Computed values

HSE06 on r2SCAN+rVV10 geometries gives wurtzite Al0.75Sc0.25N with Ca on 4.17% of the cation sites and O on 4.17% of the anion sites (stress-free, one quasi-random Al34Sc12Ca2N46O2 cell) (remark: this method missed its lab check) a computed VBM–CBM gap (counting any defect levels) of 4.41 eV.

PBEsol on r2SCAN geometries predicts that the recoil ejection of Ga(OH) from the surface of GaAs(110) terminated by one OH per surface Ga atom and one H per surface As atom (T = 0 K, supercell area 1.35 nm², outward normal recoil of the whole Ga(OH) species, with its Ga atom 1.94 Å deeper than the topmost atom and 3 Ga–As bonds to the surface) (remark: not checked against measurements) has a neutral Ga(OH) removal energy at frozen geometry of 4.20 eV.

r2SCAN on HSE06 geometries gives the O self-interstitial neighboring the O self-interstitial in polar orthorhombic HfO2 (Pca2_1, no. 29) (charge -1, spin 1/2, about C1 symmetry, nucleus: Hf with 9 O at 2.03 to 2.85 Å, 2.08 Å from the atom with the most spin) (remark: this charge is never the stable one; the electron may be partly the host's own) a net spin within the atom's Voronoi cell of -0.012 electrons.

r2SCAN meta-GGA predicts that substitutional Ir on the Si site at the 30° Shockley partial dislocation in cubic Si (Fd-3m, no. 227) (Burgers vector 1/6⟨112⟩, line along ⟨110⟩, glide plane (111), core structure: glide set, with its core atoms paired along the line, one defect per 15.4 Å of line) has a distance between Ir and its closest neighboring atom at the core, charge -1 of 2.28 Å, a Löwdin Q(Ir), core site, charge state -1 of 0.16 e, a distance of the lowest-energy site from the dislocation core centre, charge state -1 of 0.7 Å and an excess Voronoi volume of its most stable site in the clean dislocation core, for charge state -1 of 1.9 %.

optB88-vdW//rev-vdW-DF2 gives the reaction Ru(Me-amd)2(CO)2* → Ru(Me-amd)(CO)2* + Me-amd* on Ru(10-15) precovered with 5.9 CO per nm² (1.69 nm² cell, Me-amd: N,N'-dimethylacetamidinate) (remark: the same calculation in rev-vdW-DF2 missed its lab check on clean surfaces' barriers) an activation energy (E_a) relative to the adsorbed reactant state of 0.17 eV and a ΔΔE_TS (covered − clean, each vs. gas phase) of 0.70 eV.

DFT-LDA predicts that zinc blende Al0.75Sc0.25N with Ca on 2.08% of the cation sites and Si on 2.08% of the cation sites (stress-free, one quasi-random Al34Sc12SiCaN48 cell) (remark: not checked against measurements) has a unit-cell edge length a of 4.470 Å.

harmonic transition-state theory on RPBE//rev-vdW-DF2 gives the reaction SiH3N(CH3)2* → SiH2N(CH3)2* + H* on Co/Si-terminated CoSi(100) precovered with 13.7 Si per nm² (1.17 nm² cell) (remark: may be too fast, as any rise to the separated fragments isn't counted) a log₁₀ of the forward rate constant k_f (s⁻¹) at 200 °C of 4.4, a log₁₀ of the forward rate constant k_f (s⁻¹) at 300 °C of 5.8, a log₁₀ of the forward rate constant k_f (s⁻¹) at 400 °C of 6.8 and a log10 of the reaction probability per gas-surface collision at 300 °C of -12.5.

PBE0-D3(BJ) on a saddle from the learned potential OrbMol-v2 predicts that the protolytic elimination of HCl from RhCl(CO)2 + CH3SH to form Rh(CH3S)(CO)2 in the gas phase (remark: not checked against measurements; DFT didn't confirm this saddle) has an electronic energy of the singlet transition state relative to the separated reactants of -24.4 kJ/mol.

r2SCAN molecular dynamics gives one impact of a neutral 50 eV Ar atom on bare Cu(111) (incident along the normal, aimed at a point 0.1 Å from the highest Cu atom, on a line that passes 0.10 Å from Cu at the top and 1.36 Å from Cu 2.1 Å below the top, slab at 0 K) (remark: one trajectory, not a mean) a final kinetic energy of the remaining atoms after 531 fs of 5.89 eV, a rise in the system's potential energy when the run ends at 531 fs of 10.97 eV and a cumulative energy removed by heat-bath damping at the end of the run (t = 531 fs) of 28.03 eV.

HSE06 on r2SCAN geometries gives an O atom (neighbours Ga at 1.95 Å (which has 5 O), In at 2.17 Å (4 O), In at 2.26 Å (5 O), In at 2.34 Å (6 O); 2.74 Å from the defect) at an O vacancy holding one H (charge 0; as H on metal; the missing O was bonded to 2 In and 2 Ga; nearest metals Ga at 2.0 Å, In at 2.1 Å, Ga at 2.2 Å, In at 2.2 Å and Zn at 3.4 Å) in amorphous oxide with a metal composition of In:Ga:Zn = 2:3:1 (remark: a learned potential made the glass; it may ionize in a larger cell; this form is never the stable one in HSE06) a local s spin magnetization inside the PAW sphere of 0.008 electrons and a p contribution to the atom's net spin in its projector augmented-wave (PAW) sphere of 0.056 electrons.

transition-state theory on RPBE with r2SCAN+rVV10's prefactor gives an individual Nb atom on the (0001) surface of Os (remark: the same calculation in r2SCAN+rVV10 missed its lab check on barriers) a surface-diffusion hop rate per path, lowest-barrier direction, 25 °C of 10000 s⁻¹, a surface-diffusion hop rate per path, lowest-barrier direction, 100 °C of 510000 s⁻¹, a surface-diffusion hop rate per path, lowest-barrier direction, 250 °C of 4.4e+07 s⁻¹ and a surface-diffusion hop rate per path, lowest-barrier direction, 400 °C of 5.2e+08 s⁻¹.

PBEsol on r2SCAN geometries predicts that Hf migration by the vacancy mechanism in W2C (P-31m) (on W's site, paired with a vacancy of W, rich limits set by the pure elements or spontaneous vacancies, ignoring other compounds) (remark: the same calculation in r2SCAN missed its lab check; diffusion in real samples may be far faster) has a diffusion activation energy at the equilibrium vacancy concentration under W-rich conditions of 4.97 eV and a diffusion activation energy at the equilibrium vacancy concentration under C-rich conditions of 4.87 eV.

harmonic transition-state theory on optB88-vdW//rev-vdW-DF2 predicts that the reaction IrCp(CO)2* → Ir(cyclo[CCHCHCHCH])(CO)2* + H* on Ir(111) precovered with 3.7 NH per nm² (slab area 1.61 × 10⁻¹⁴ cm² per cell) (remark: the same calculation in rev-vdW-DF2 missed its lab check on clean surfaces' barriers; an adsorbate's ring lies on the surface, and has nearly left its metal; the layer has a lower arrangement that the search missed; the layer rearranges into a higher form than its reference, and a lower one may exist; the search may have missed a lower arrangement of the layer; may be too fast, as any rise to the separated fragments isn't counted) has a log₁₀ of the forward rate constant k_f (s⁻¹) at 200 °C of 3.9, a log₁₀ of the forward rate constant k_f (s⁻¹) at 300 °C of 5.6 and a log₁₀ of the forward rate constant k_f (s⁻¹) at 400 °C of 6.7.

r2SCAN ΔSCF on r2SCAN+rVV10 geometries gives a Sr atom (in C10H15Sr; bonded to 5 C, and to 4 O of the surface) of reacted Sr(C5Me5)2 (split into C10H15Sr (on O) and C10H16 (with H from the slab, with no bond to the surface)) on OH-terminated α-cristobalite SiO2(101) bearing 4.9 single Si–OH groups per square nanometer (surface concentration Γ = 0.61 nm⁻²) (remark: not checked against measurements; other products may be lower) a core-level Sr 3d5/2 binding-energy shift (relative to Sr bonded to 10 C in gaseous Sr(C5Me5)2) of -0.28 eV, an initial-state part of the Sr 3d5/2 shift (relative to Sr bonded to 10 C in gaseous Sr(C5Me5)2) of -0.05 eV and a final-state (screening) part of the Sr 3d5/2 shift (relative to Sr bonded to 10 C in gaseous Sr(C5Me5)2) of -0.23 eV.

r2SCAN meta-GGA gives the Cl_Mo–Cl_Mo defect pair in cubic Mo (Im-3m, no. 229) (108-site cell, d = 3.01 Å (sites 3.15 Å apart), no host neighbours in common) an off-center displacement of Cl (lower of 2 different values) of 0.54 Å and a Cl displacement from the ideal lattice site (larger of 2 distinct values) of 0.68 Å.

r2SCAN+rVV10 gives a SrTiO3–CaTiO3 perovskite superlattice with (110) orientation (1 and 3 cation planes in turn, stress-free, space group Pcc2) (remark: not checked against measurements) an average bond length d_av of Sr of 2.666 Å, a shortest Sr–X bond (X = any bonded atom) of 2.476 Å, a CN_eff(Sr) of 10.3, a largest Sr displacement magnitude u_max from ideal positions of 0.16 Å, an average bond length d_av of Ca of 2.483 Å and a shortest Ca–X bond (X = any bonded atom) of 2.297 Å.

HSE06-D3(BJ)//r2SCAN+rVV10 predicts that the reaction La(tfac)* + 2 F* → La vacancy + LaF2(tfac)(g) (tfac = trifluoroacetylacetonate) at a top La atom (originally bonded to 9 F) on LaF3(0001) surface (periodic surface cell, 1.33 nm² in area) (remark: not checked against measurements) has an energy to desorb the etch product of 5.64 eV.

LAK on r2SCAN geometries gives an O atom (bonded to 3 Ga; 3.93 Å from the defect) at interstitial H (charge -1; as a hydroxyl; nearest metals Ga at 2.5 Å, Zn at 2.5 Å, Ga at 2.5 Å, Ga at 2.5 Å and Ga at 2.7 Å) in amorphous In-Ga-Zn oxide (In:Ga:Zn = 1:4:1) (remark: such values missed their lab check; a learned potential made the glass; metals trap two of the electrons, and in HSE06 such forms are almost never as stable as charge +1; includes a lasting rearrangement of the glass) a ¹⁷O QCC (C_Q) of 4.90 MHz.

RPBE//rev-vdW-DF2 gives the reaction Sc(Me-amd)3* → Sc(CH3NC(CH3)NCH2)(Me-amd)2* + H* on Al/Sc-terminated Al3Sc(111) precovered with 6.9 CH3 per nm² (2.03 nm² cell, Me-amd: N,N'-dimethylacetamidinate) a transition-state energy referenced to the vapor-phase reactant of 2.73 eV.

harmonic transition-state theory on r2SCAN+rVV10//rev-vdW-DF2 predicts that Cl elimination, SiCl3N(C(CH3)(NCH3))(CH3)* → SiCl2N(C(CH3)(NCH3))(CH3)* + Cl*, on Ni/Si-terminated NiSi(010) (b < a < c axis convention) (remark: the same calculation in rev-vdW-DF2 missed its lab check on barriers; a lower, chelated state may have been missed; the saddle is mainly another motion than the bond's breaking) has a log₁₀ of the forward rate constant k_f (s⁻¹) at 200 °C of 5.7, a log₁₀ of the forward rate constant k_f (s⁻¹) at 300 °C of 6.9 and a log₁₀ of the forward rate constant k_f (s⁻¹) at 400 °C of 7.8.

r2SCAN with HSE06 band edges gives a Cd atom occupying a Ge lattice site in alpha-quartz GeO2 (P3_121, no. 152) (remark: the host's gap may be too narrow; the carriers probably lie mostly on the host's atoms) an ε(0/2+) − E_v of 1.93 eV and an E_c − ε(0/2+) of 3.56 eV.

LC-ωPBE-D3(BJ)/SMD//B3LYP-D4 gives the reaction in water in which the HO2⁻ anion oxidizes the Ge–H bond of the Ge cluster model Ge(GeH3)2(OH)-H (3 additional explicit water molecules, 1 M etchant, single-step oxidation) (remark: this method missed its lab check; the change with temperature is unreliable; ωB97M-V's barriers for Ge and SiGe are far above those from measured etch rates) a common logarithm of the transition-state theory (TST) rate per bond per second in 1 molar etchant at 80 °C of -9.5.

CCSD(T)//ωB97X-D3(BJ) gives the gas-phase dissociative ionization e⁻ + SbH2(NEt2) → SbH(NEt2)⁺ + H + 2 e⁻ (remark: not checked against measurements) a thermodynamic threshold energy at 0 K of 9.11 eV.

RPBE//rev-vdW-DF2 gives the dissociation of SiH3CH3* into CH3* and SiH3* on the Si-terminated Mo3Si(110) slab precovered by N(CH3)2 at 3.7 per nm² (slab area 1.35 × 10⁻¹⁴ cm² per cell) (remark: not checked against measurements; the layer rearranges into a higher form than its reference, and a lower one may exist; the search may have missed a lower arrangement of the layer) a ΔE_rxn (species adsorbed separately) of 1.42 eV.

HISS gives an interstitial H atom close to the interface of HfO2/SiO2 with Si0.75Ge0.25(001) pseudomorphically strained to Si (3.7 Å into the Si0.75Ge0.25 from interface 1, the upper (001) face of Si0.75Ge0.25 against SiO2, bonded to 2 Si at charge +1, bonded to 1 Si at charge -1, Fermi level at the VBM of Si0.75Ge0.25, against H2 molecules) (remark: one site in one model; not checked against measurements) an E_f (q = +1) of 0.88 eV, an E_f (q = 0) of 1.63 eV and an E_f (q = -1) of 2.47 eV.

HISS predicts that Au on Hf's site in HfZrO4 (Pc) (net spin 1 μB at charge 0 and 0 μB at charge -1) (remark: the host also self-traps holes; such values missed their lab check) has a 0 K emission peak width (FWHM) for capture of a VBM hole by the -1 charge state of 0.50 eV.

PW6B95-D3(BJ)//ωB97X-D3(BJ) predicts that the homogeneous gas reaction in which CoCl2 and Si2H6 swap ligands to yield CoHCl and SiH3SiH2Cl (remark: not checked against measurements; the saddle lies below the separated products) has a quartet-path enthalpy barrier at 298 K measured from the separated reactants of 37.5 kJ/mol.

r2SCAN+rVV10 predicts that the etch step (*N)SiF3 + HF(g) + H2O(g) → *NH + H2O(g) + SiF4(g) (HF breaking the last Si-N back bond, with H2O as the proton's relay; once the site has reacted with 2 HF) on amorphous Si3N4 surface with 4.3 F/nm² and 4.3 NH/nm² (at the silicon atom originally bound to fluorine at 1.57, 1.57 and 1.58 Å and to nitrogen at 1.68 Å, with the 1.68 Å bond being cleaved, 1.16 nm² slab model) (remark: one patch of a glass that a learned potential made; one site of one small amorphous model; the reference surface relaxed to a lower form; the surface is metastable, as it has a lower form) has a vacuum-aligned HOMO level of the starting slab of -6.39 eV and a LUMO level of the slab before the etch step (E_vac = 0) of -2.17 eV.

ωB97M-V/SMD//B3LYP-D4 gives the wet-etch step in which H3PO4 in water breaks the Ta-O bond of the Ta2O5 cluster model TaO(OH)2-OTaO(OH)2 (1 further explicit water, [etchant] = 1 M, path with the metal binding the incoming group first) (remark: this method missed its lab check; the metal has fewer neighbors than in many solids, so may react far more easily than its film; the metal may hold too few waters; ωB97M-V's barriers on metals are below measured ones; forms with a further bridge, which can be much lower, were left out) a gas-phase electronic energy component of the Gibbs free energy of activation at 25 °C of 98.7 kJ/mol, a continuum solvation contribution to the Gibbs energy of activation at 25 °C of -34.1 kJ/mol, a vibrational zero-point term in the activation Gibbs energy at T = 25 °C of -1.3 kJ/mol, a finite-temperature enthalpy correction to the Gibbs free energy barrier (without ZPVE) at 25 °C of -2.3 kJ/mol and an entropic contribution (−TΔS‡) to the Gibbs free energy of activation at 25 °C of 3.4 kJ/mol.

HSE06 ΔSCF on r2SCAN+rVV10 geometries predicts that a C atom (in C5H2F6O2; bonded to H and 2 C) of reacted hexafluoroacetylacetone (enol) (turned into C5H3F6O3 (with OH from the slab, on Ge)) on Ge(100)-(2×1), with one OH and one H on each dimer, and every OH on the same side of the row (coverage 0.78 per nm²) (remark: not checked against measurements; other products may be lower) has a shift in carbon 1s binding energy from that of carbon bonded to hydrogen and 2 carbon atoms in hexafluoroacetylacetone vapour of -2.25 eV.

HSE06 hybrid DFT predicts that V_O + N near the interface of a-Al2O3 on a-InGaZn4O7 (at a depth of 0.2 Å in amorphous Al2O3 from interface 1) (remark: one site in one model; a metastable level; the defect moves or rebonds away from this site; includes a wider rearrangement of the stack; this method missed its lab check) has a defect level (+4/+3) above E_V of a-InGaZn4O7 of 1.53 eV.

HSE06 (partly with r2SCAN force constants) + T-matrix and Boltzmann transport predicts that a Pd atom occupying an Al lattice site in 2H-AlN (q = -3, without phonon-carrier scattering, orientational average) (remark: the same calculation in r2SCAN missed its lab check on dopants that give free carriers; the defect's scattering is probably a little low; from a small supercell, whose images affect the defect strongly; rough, as an atom is too loosely held to be harmonic) has a defect density required to reduce the lattice thermal conductivity by 10% at 300 K of 2.5e+18 cm⁻³ and a defect density required to reduce the lattice thermal conductivity by 50% at 300 K of 3.4e+19 cm⁻³.